{"compound": "Ni4Sn5Ge3", "space_group": "P-43m", "method": "hybrid DFT (HSE06)", "minimum optical phonon frequency ω_min at the Γ point (imaginary modes negative) [1/cm]": 53.93}